Calculations on gaseous LaCl3(NH3) (name: amminetrichlorolanthanum) with ωB97X-D3(BJ) yield a center–ligand internuclear distance R(La–Cl) of 2.622 Å, a La-N internuclear distance of 2.606 Å, a θ_Cl-La-Cl of 120 deg, a min ∠Cl-La-N of 89 deg and a widest Cl–La–N angle of 90 deg.

With ωB97M-V/SMD//B3LYP-D4, we obtain for the first TS of the aqueous Si(NH2)3-NHSi(CH3)3 + H3PO4 reaction (Si-N bond breaking, cluster model of SiCN) (3 further explicit waters, etchant at 1 mol/L, associative path; at this point: Si-O forms) a WBI of the Si–N bond to the leaving group of 0.77, an IAO charge on the central Si atom of 1.72 e, a net atomic charge of the leaving N from IAO population analysis of -1.15 e and a Wiberg index of the developing Si···O bond of 0.18.

Calculations on a Zn atom (bonded to 5 O; 3.50 Å from the defect) at an O vacancy holding one H (charge +1; as H on metal; the missing O was bonded to 2 In and 1 Ga; nearest metals In at 2.0 Å, In at 2.4 Å, Ga at 2.4 Å, Ga at 3.2 Å and Zn at 3.5 Å) in amorphous In-Ga-Zn oxide (In:Ga:Zn = 3:1:2) with LAK on r2SCAN geometries (remark: such values missed their lab check; a learned potential made the glass) yield a ⁶⁷Zn quadrupolar coupling constant C_Q of 21.7 MHz.

With RPBE//rev-vdW-DF2, we obtain for the reaction Al(Me-amd)* → Al* + Me-amd* on Al/Ni-terminated NiAl(110) (Me-amd: N,N'-dimethylacetamidinate) (remark: this method puts whole depositions too far uphill) a ΔE_rxn (species adsorbed separately) of 1.62 eV.

Calculations on an isolated pair of neutral O and Cd atoms (lowest electronic state found, classical scattering by the repulsive part of the potential, by centre-of-mass energy) with scalar-relativistic Hartree-Fock (remark: not checked against measurements) yield a cross section for momentum transfer at an energy of 100 eV of 2.91 Å², a cross section for momentum transfer at an energy of 300 eV of 1.70 Å², a cross section for momentum transfer at an energy of 1000 eV of 0.857 Å² and a cross section for momentum transfer at an energy of 3000 eV of 0.392 Å².

Calculations on the rupture of the B–O bond of BF2-OSi(OH)3 (a molecular model of borosilicate glass) by the OH⁻ anion in water (3 further explicit waters, etchant at 1 mol/L, associative path) with ωB97M-V/SMD//B3LYP-D4 (remark: this method missed its lab check; rough, as its top isn't a saddle) yield a ΔE‡_elec(gas) contribution to ΔG‡ (25 °C) of 107.7 kJ/mol, a continuum solvation term of the activation Gibbs energy ΔG‡ at 25 °C of 7.7 kJ/mol, a vibrational zero-point term in the activation Gibbs energy at T = 25 °C of -12.1 kJ/mol, a thermal correction to ΔH‡ at 25 °C (ZPE not included) of 4.1 kJ/mol and a contribution of the entropy of activation to ΔG‡ at 25 °C (−TΔS‡) of -11.8 kJ/mol.

Calculations on gaseous Hf(NEtMe)2 (name: bis(ethylmethylamido)hafnium) with B2GP-PLYP-D3(BJ)//ωB97X-D3(BJ) (remark: not checked against measurements) yield an IE_v of 5.90 eV and an adiabatic IP (cation undergoes rearrangement) of 5.25 eV.

Calculations on gaseous As(SiH3)3 (name: tris(silyl)arsine) with B2GP-PLYP-D3(BJ)//ωB97X-D3(BJ) (remark: not checked against measurements) yield an IE_v of 9.27 eV, a first adiabatic ionization energy of 8.04 eV, an adiabatic electron affinity of -0.06 eV and an anion VDE of 1.46 eV.

With HSE06 on r2SCAN geometries, we obtain for an O atom (bonded to 3 In and 1 Ga; 3.79 Å from the defect) at an O vacancy holding one H (charge +1; as H on metal; the missing O was bonded to 3 In; nearest metals In at 2.0 Å, In at 2.1 Å, In at 2.2 Å, In at 3.7 Å and In at 3.7 Å) in amorphous InGaO_x (In/Ga = 3/1) (remark: such values missed their lab check; a learned potential made the glass) a ¹⁷O C_Q of 2.61 MHz.

With r²SCAN, we obtain for C40 niobium disilicide (space group P6_222, no. 180) an a-axis lattice constant of 4.7945 Å and a unit-cell edge length c of 6.5815 Å. When it is measured, a = 4.785, c = 6.576 Å (CrSi2 type (C40), X-ray diffraction).

With ωB97M-V//ωB97X-D3(BJ), we obtain for the gas-phase dissociation ZnCl(NSi2H6)⁺ → ZnCl + NSi2H6⁺ (rearranged) (remark: not checked against measurements) an energy change on dissociation at 0 K of 0.43 eV.

With r²SCAN, we obtain for interstitial F in amorphous InGaZnO4 (charge -1, as a fluoride ion, with F bonded to Ga at 1.88 Å, In at 2.39 Å) (remark: a learned potential made the glass) a largest harmonic vibrational wavenumber with only the defect atoms free to move of 432 cm⁻¹ and an AIM charge q(F) of that atom of -0.80 e.